{"formula": "NiCo3Y2", "sg": "R-3m", "xc": "r2SCAN+SOC", "magnetocrystalline anisotropy constant [MJ/m³]": 0.30, "magnetic anisotropy energy (MAE) [meV per magnetic atom]": 0.058, "anisotropy field [T]": 1.9, "magnetic hardness parameter": 1.59, "theoretical maximum energy product [kJ/m³]": 30}
{"formula": "Ba2LaNbO6", "sg": "C2/m", "case": "La on Ba's site, in the growth that favours it most", "xc": "r2SCAN with HSE06 band edges", "remark": "further charges may be stable", "formation energy in the +1 charge state with the Fermi level at the valence band maximum [eV]": -3.04, "formation energy in the 0 charge state with the Fermi level at the valence band maximum [eV]": 1.19}
{"formula": "hexagonal close-packed Tm", "xc": "r2SCAN+rVV10", "remark": "4f moments left out", "spin magnetic moment of Tm [μ_B]": 0.33, "expt.": "ordered moment = 7 μB (hexagonal, for Tm, neutron diffraction)"}
{"formula": "FeMnTaGe", "sg": "F-43m", "case": "electron transport", "xc": "HSE06+SOC", "thermoelectric power (TEP) at 900 K with doping of 1e+18 per cubic centimetre [μV K⁻¹]": -584, "thermoelectric power (TEP) at 900 K with doping of 1e+19 per cubic centimetre [μV K⁻¹]": -389, "thermoelectric power (TEP) at 900 K with doping of 1e+20 per cubic centimetre [μV K⁻¹]": -200, "thermoelectric power (TEP) at 900 K with doping of 1e+21 per cubic centimetre [μV K⁻¹]": -60}
{"formula": "HfCrN2", "sg": "I41/amd", "xc": "r2SCAN+SOC", "magnetocrystalline anisotropy constant [MJ/m³]": -0.14, "magnetic anisotropy energy (MAE) [meV per magnetic atom]": -0.037}
{"formula": "GeSi3O8", "sg": "P3221", "case": "interstitial H", "xc": "r2SCAN with HSE06 band edges", "ZPL for capture of a valence-band hole (initial charge state 0) [eV]": 4.01, "structural relaxation energy after a defect of charge 0 captures a hole [eV]": 2.25, "average phonon energy for hole capture in charge state 0 [meV]": 71, "lower bound on the electron–phonon coupling strength (Huang–Rhys S) for hole capture at defect charge 0": 31.8, "classical energy barrier for hole capture by multiphonon emission at charge 0 [eV]": 0.35, "E_em (radiative h⁺ capture, initial charge 0) [eV]": 1.77}
{"formula": "NpAc3P2N8", "sg": "P-3m1", "xc": "r2SCAN", "calculated E_g (with SOC) [eV]": 0.29}
{"formula": "bismuth oxytelluride (112) (I4/mmm) on disilicon dinitride oxide (100) (Cmc21)", "xc": "r2SCAN+rVV10", "work of separation (WoS) [J m⁻²]": 1.18, "interface dipole [eV]": -0.35}
{"formula": "SrFe2C2", "sg": "I4/mmm", "xc": "r2SCAN+SOC", "magnetocrystalline anisotropy constant [MJ/m³]": 0.56, "magnetic anisotropy energy (MAE) [meV per magnetic atom]": 0.11}
{"formula": "Sc8Fe2Ag", "sg": "Imm2", "xc": "r2SCAN", "paramagnetic Curie–Weiss temperature [K]": -57}
{"formula": "Ca3Pu2TiN6", "sg": "Cm", "xc": "r2SCAN", "atomic volume [A^3/atom]": 14}
{"formula": "Pd5MnS", "sg": "P4/mmm", "xc": "r2SCAN+SOC", "m_L(Mn) with spins along the c direction [μ_B]": 0.014, "Mn orbital moment for magnetization along the a axis [μ_B]": 0.014}
{"formula": "Ir5Rh2Cr", "sg": "I4/mmm", "xc": "r2SCAN", "mean spins by Hirshfeld partitioning (Cr) [μB]": 2.21}
{"formula": "LaSbTe", "sg": "Pnma", "case": "121Sb Mössbauer spectrum", "xc": "r2SCAN+rVV10", "asymmetry parameter of the electric field gradient at Sb": 0.10}
{"formula": "ZrMnAs", "sg": "P-62m", "xc": "r2SCAN+SOC", "magnetocrystalline anisotropy constant [MJ/m³]": 0.018, "magnetic anisotropy energy (MAE) [meV per magnetic atom]": 0.0055}
{"formula": "VCrY2O8", "sg": "F222", "xc": "r2SCAN+U", "vibrational contribution to the entropy at 50 K [J/(mol K)]": 11}
{"formula": "R-3m Bi2GeTe4(0001) on Pm-3m SrTiO3(110)", "xc": "r2SCAN+rVV10 with HSE06 band edges", "remark": "this method missed its lab check", "CBO (film − the substrate) [eV]": -1.20}
{"formula": "AuIrB", "sg": "Fddd", "case": "197Au Mössbauer spectrum", "xc": "r2SCAN", "Au Mössbauer ΔE_Q [mm/s]": 2.27, "main component V_zz of the EFG tensor at Au [×10²¹ V/m²]": 20.2, "asymmetry parameter of the electric field gradient at Au": 0.61}
{"formula": "Sc2BaSi3O10", "sg": "P21/m", "case": "substitutional lanthanum impurity at the barium site (LaBa), under the most favorable growth conditions for the defect", "xc": "r2SCAN with HSE06 band edges", "defect formation energy with E_F halfway between the VBM and CBM [eV]": -0.21}
{"formula": "ordered RbHg1.5Zn0.5F6", "sg": "R-3m", "xc": "r2SCAN", "abs(C_Q) for Hg [MHz]": 73.0, "highest NQR transition frequency for Hg [MHz]": 36.7}
{"formula": "CuNi2Ba8", "sg": "C2/m", "xc": "r2SCAN", "abs(C_Q) for Cu [MHz]": 12.6, "highest NQR transition frequency for Cu [MHz]": 6.82}
{"formula": "Ir2S3", "sg": "Pbcn", "case": "interstitial Ir", "xc": "HSE06", "(2+/1+) double donor level above the valence band [eV]": 0.29, "(2+/1+) double donor level below the conduction band [eV]": 1.49, "(1+/0) donor level above the valence band [eV]": 0.62, "(1+/0) donor level below the conduction band [eV]": 1.16, "(0/1−) acceptor level above the valence band [eV]": 1.18, "(0/1−) acceptor level below the conduction band [eV]": 0.60}
{"formula": "PtVTe2", "sg": "P21/c", "xc": "r2SCAN+rVV10", "main component V_zz of the EFG tensor at Pt [×10²¹ V/m²]": 13.7, "asymmetry parameter of the electric field gradient at Pt": 0.37, "main component V_zz of the EFG tensor at V [×10²¹ V/m²]": 1.82}
{"formula": "Nb3TeCl7", "sg": "P-3m1", "xc": "r2SCAN+SOC", "remark": "The undoped crystal's own electrons and holes change the coefficient by 10 μV/K or more up to 10¹⁸ per cm³ at 600 K and up to 10²⁰ at 900 K, and the second set's often at heavier doping and lower temperature too. Those values, of which some even have their sign reversed, hang on the gap, and on giving electrons and holes the same relaxation time. r2SCAN usually makes a gap too narrow. HSE06 gives these bands a gap of 1.57 eV; The holes are so heavy that they may hop rather than move in bands, which the calculation assumes", "intrinsic S at T = 600 K (DOS scattering model) [μV K⁻¹]": -64}